| Formula | System | Method | Remark | Result |
|---|---|---|---|---|
| the gas-phase protolysis Zn(CH3)2 + CH3OH → Zn(CH3O)(CH3) + CH4 | - | PBE0-D3(BJ)//ωB97X-D3(BJ) | the same calculation in ωB97M-V missed its lab check on activation energies | activation enthalpy at 298 K (from separated reactants, singlet path) 58.6 kJ/mol |
| gas-phase abstraction Ru(dmbd)(CO)3 + H → Ru(CH3C(CH2)C(CH2)CH2)(CO)3 + H2 | dmbd: 2,3-dimethylbutadiene | PBE0-D3(BJ)//ωB97X-D3(BJ) | the same calculation in ωB97M-V missed its lab check on activation energies | activation enthalpy at 298 K (from separated reactants, doublet path) 19.3 kJ/mol |
| gas-phase reaction SnH3(OEt) → SnH2 + EtOH | - | r2SCAN-D4//PBE0-D3(BJ) | not checked against measurements | activation enthalpy at 298 K (one step) 173.9 kJ/mol |
| formation of SiH₂ClSiClF₂ from SiH₂Cl₂ and SiF₂ via gas-phase insertion | - | PW6B95-D3(BJ)//ωB97X-D3(BJ) | the same calculation in ωB97M-V missed its lab check on activation energies | activation enthalpy at 298 K (from separated reactants, singlet path) 46.0 kJ/mol |
| gas-phase reaction SiCl3(NMe2) → SiHCl3 + MeN=CH2 | - | CCSD(T)//PBE0-D3(BJ) | not checked against measurements | activation enthalpy at 298 K (one step) 322.8 kJ/mol |
| the gas-phase reaction Al(N(CH3)2)2(dmap) → Al(CH3N(CH3)CH2CH(CH2)O)(N(CH3)2) + HN(CH3)2 | dmap: 1-dimethylamino-2-propoxide | r2SCAN-D4//PBE0-D3(BJ) | the same calculation in ωB97M-V missed its lab check on main-group barriers; the saddle lies below the separated products | activation enthalpy at 298 K (one step) 206.8 kJ/mol |
| the gas-phase oxidative addition Ru(tmm)(CO)2 + HI → RuH(tmm)I(CO)2 | tmm: trimethylenemethane | r2SCAN-D4//ωB97X-D3(BJ) | the same calculation in ωB97M-V missed its lab check on activation energies; the saddle lies below the product | activation enthalpy at 298 K (from separated reactants, singlet path) -55.8 kJ/mol |
| gas-phase reaction SiH2(NHtBu)2 → SiH2(NH2)(NHtBu) + Me2C=CH2 | - | ωB97M(2)//PBE0-D3(BJ) | not checked against measurements | activation enthalpy at 298 K (one step) 303.5 kJ/mol |
| the gas-phase reaction Si3H8 → Si2H6 + SiH2 | - | rev-vdW-DF2//ωB97M-V | the same calculation in ωB97M-V missed its lab check on main-group barriers; the saddle lies below the separated products | activation enthalpy at 298 K (one step) 155.9 kJ/mol |
| gas-phase reaction Ru(C2H5)Cp(CO)2 + cyclo[NHSiH2NHSiH2] → Ru(NHSiH2NHSiH2CH2CH3)Cp(CO)2 | second reactant: a molecular model of a silazane ring of two Si; surface modeled: silicon nitride | PW6B95-D3(BJ)//ωB97X-D3(BJ) | not checked against measurements; a structure keeps a stray imaginary mode | activation enthalpy at 298 K (from separated reactants, singlet path) 199.7 kJ/mol |
| gas-phase reaction MoI3 + NH3 → MoI2(NH2) + HI | - | r2SCAN-D4//PBE0-D3(BJ) | not checked against measurements; the barrier from the reactants' complex may be much higher | activation enthalpy at 298 K (one step, from separated reactants) 61.8 kJ/mol |
| the gas-phase reaction SnH3Me → SnH2 + CH4 | - | PBE0-D3(BJ) | not checked against measurements | activation enthalpy at 298 K (one step) 222.4 kJ/mol; activation entropy at 298 K and 1 bar (one step) 13 J/(mol K) |
| gas-phase protolysis Ni(CH2CHCH2)Cp + HCOOH → Ni(CH2CHCH2)(HCOO) + CpH | - | PW6B95-D3(BJ)//ωB97X-D3(BJ) | the same calculation in ωB97M-V missed its lab check on activation energies; part of the path wasn't followed, so the barrier may be higher | activation enthalpy at 298 K (from separated reactants, singlet path) 63.6 kJ/mol |
| gas-phase reaction OCHNCO → NHCO + CO | - | r2SCAN+rVV10//PBE0-D3(BJ) | the same calculation in ωB97M-V missed its lab check on main-group barriers | activation enthalpy at 298 K (one step) 219.9 kJ/mol |
| gas-phase reaction GeCl3(StBu) → GeCl3(SH) + Me2C=CH2 | - | CCSD(T)//PBE0-D3(BJ) | not checked against measurements | activation enthalpy at 298 K (one step) 193.1 kJ/mol |
| gas-phase reaction La(OtBu)3 → La(OH)(OtBu)2 + Me2C=CH2 | - | ωB97M(2)//PBE0-D3(BJ) | not checked against measurements | activation enthalpy at 298 K (one step) 273.1 kJ/mol |
| the gas-phase reaction SeH(vinyl) → Se + C2H4 | - | ωB97M(2)//PBE0-D3(BJ) | not checked against measurements; the products need a change of spin | activation enthalpy at 298 K (one step) 195.4 kJ/mol |
| gas-phase reaction MoOF4 + SiH3NHSiH3 → MoO(N(SiH3)2)F3 + HF | second reactant: a molecular model of an imide bridge; surface modeled: silicon nitride | CCSD(T)//ωB97X-D3(BJ) (ωB97X-V for some structures) | not checked against measurements; its basis overbinds saddles with such heavy atoms, so the barrier is probably too low | activation enthalpy at 298 K (from separated reactants, singlet path) 27.0 kJ/mol |
| gas-phase reaction SiH3N(C(CH3)(NCH3))(CH3) → HMe-amd + SiH2 | HMe-amd: N,N'-dimethylacetamidine | r2SCAN-D4//PBE0-D3(BJ) | the same calculation in ωB97M-V missed its lab check on main-group barriers; the saddle lies below the separated products | activation enthalpy at 298 K (one step) 123.8 kJ/mol |
| gas-phase reaction Nb(NtBu)(NEt2)3 → Nb(NtBu)(NHEt)(NEt2)2 + C2H4 | - | r2SCAN-D4//PBE0-D3(BJ) | not checked against measurements | activation enthalpy at 298 K (one step) 258.0 kJ/mol |
| the gas-phase protolysis NiCp2 + N2H4 → Ni(NH2NH)Cp + CpH | - | ωB97M-V//ωB97X-D3(BJ) | this method missed its lab check on activation energies | activation enthalpy at 298 K (from separated reactants, singlet path) 129.1 kJ/mol |
| the gas-phase reaction Si(OMe)3(OEt) → SiH(OMe)3 + MeCHO | - | PBE0-D3(BJ) | not checked against measurements | activation enthalpy at 298 K (one step) 292.5 kJ/mol; activation entropy at 298 K and 1 bar (one step) -17 J/(mol K) |
| the gas-phase abstraction Nb(CH3)3Cl2 + H → Nb(CH3)3Cl + HCl | - | ωB97M-V//ωB97X-D3(BJ) | this method missed its lab check on activation energies | activation enthalpy at 298 K (from separated reactants, doublet path) 30.6 kJ/mol |
| gas-phase reaction ZrCl3(NHMe) → ZrHCl3 + HN=CH2 | - | ωB97M(2)//PBE0-D3(BJ) | not checked against measurements; the saddle lies below the separated products | activation enthalpy at 298 K (one step) 185.0 kJ/mol |
| gas-phase reaction RuHF4 → RuF3 + HF | - | CCSD(T)//PBE0-D3(BJ) | not checked against measurements; a lower saddle may have been missed | activation enthalpy at 298 K (one step) 62.5 kJ/mol |
| gas-phase reaction SnMe3(OEt) → SnMe3(OH) + C2H4 | - | PBE0-D3(BJ) | not checked against measurements | activation enthalpy at 298 K (one step) 248.6 kJ/mol; activation entropy at 298 K and 1 bar (one step) 5 J/(mol K) |
| the gas-phase protolysis SiH2Cl2 + (CH3)2NNH2 → SiH2ClNHN(CH3)2 + HCl | - | r2SCAN-D4//ωB97X-D3(BJ) | the same calculation in ωB97M-V missed its lab check on activation energies; the saddle lies below the separated products | activation enthalpy at 298 K (from separated reactants, singlet path) 21.2 kJ/mol |
| the gas-phase reaction HfCpCl3 + SiH3OH → Hf(OSiH3)Cl3 + CpH | second reactant: a molecular model of a lone silanol, in its smallest model; surface modeled: silica | ωB97M-V//ωB97X-D3(BJ) | not checked against measurements | activation enthalpy at 298 K (from separated reactants, singlet path) 66.8 kJ/mol |
| gas-phase reaction Hf(NEt2)4 → HfH(NEt2)3 + EtN=CHMe | - | ωB97M-V//PBE0-D3(BJ) | not checked against measurements | activation enthalpy at 298 K (one step) 163.5 kJ/mol; Gibbs energy of activation at 298 K and 1 bar (one step) 169 kJ/mol; Gibbs energy of activation at 500 K and 1 bar (one step) 170 kJ/mol; Gibbs energy of activation at 700 K and 1 bar (one step) 171 kJ/mol |
| gas-phase reaction SiF3(NHMe) → SiHF3 + HN=CH2 | - | ωB97M(2)//PBE0-D3(BJ) | not checked against measurements | activation enthalpy at 298 K (one step) 344.7 kJ/mol |
| gas-phase reaction Nb(NMe2)5 + H2 → NbH(NMe2)4 + HNMe2 | - | ωB97M(2)//PBE0-D3(BJ) | not checked against measurements | activation enthalpy at 298 K (one step, from separated reactants) 92.4 kJ/mol |
| the gas-phase reaction SiMe3(NHSiMe3) + NH3 → SiMe2(NH2)(NHSiMe3) + CH4 | - | PBE0-D3(BJ) | not checked against measurements; the barrier from the reactants' complex may be much higher | activation enthalpy at 298 K (one step, from separated reactants) 193.3 kJ/mol; activation entropy at 298 K and 1 bar (one step, from separated reactants) -156 J/(mol K) |